{"formula": "Fe3Ga", "sg": "I4/mmm", "xc": "DFT (PBEsol)", "remark": "not the ground state", "net magnetization [μB/atom]": 0.36}
{"formula": "GaBAl4N6", "sg": "Cm", "xc": "LAK", "calculated direct gap E_g,dir [eV]": 4.862}
{"formula": "ordered Hf₀.₅Zr₀.₅CO₄", "sg": "I4̄m2", "xc": "DFT (PBE)", "calculated direct gap E_g,dir [eV]": 4.695}
{"formula": "RbLiSe", "sg": "F-43m", "xc": "DFT (r2SCAN)", "remark": "doubtful", "m_h* (harmonic average over directions) [mₑ]": 2.564}
{"formula": "antifluorite lithium sulfide", "xc": "DFT (PBE)", "lowest zone-centre optic mode frequency (negative when imaginary) [cm-1]": 320.7}
{"formula": "Li₄Sc₅Cr₂", "sg": "Pbam", "xc": "DFT (PBE)", "net magnetization [μB/atom]": 0.45}
{"formula": "Na₆GeS", "sg": "P6̄m2", "case": "external pressure of 2 GPa", "xc": "DFT (PBEsol)", "volumetric change [%]": -8.050}
{"formula": "3R-MoSSe", "sg": "R3m", "case": "ε_biax = -3% in the (0001) plane", "xc": "r2SCAN+D3(BJ)", "total energy per atom referenced to zero strain [meV per atom]": 29.04, "direction-averaged in-plane stress σ_ip (positive for tension) [GPa]": -8.507}
{"formula": "ScIn₂GaO₆", "sg": "R3", "xc": "MACE-MPA-0 (machine-learned potential)", "elastic constant C44 [GPa]": 63.58, "Poisson's ratio (Hill)": 0.315, "longitudinal sound speed in the polycrystalline material [km s⁻¹]": 6.411, "transverse wave speed c_T in a polycrystalline solid [km s⁻¹]": 3.333, "θ_D^el [K]": 484.0}
{"formula": "ordered Mg₀.₂₅Zn₀.₇₅S", "sg": "Pmm2", "xc": "MACE-MPA-0 (machine-learned potential)", "ΔH_f [eV atom⁻¹]": -0.96}
{"formula": "MnNiGaSn", "sg": "F4̄3m", "xc": "MS2", "remark": "doubtful: it includes the strain energy of another functional's geometry", "ΔH_f [eV atom⁻¹]": 0.07}
{"formula": "MgCo₃Zn₄O₈", "sg": "P3m1", "xc": "PBE+U", "unit-cell edge length a [Å]": 6.569, "c [Å]": 5.275}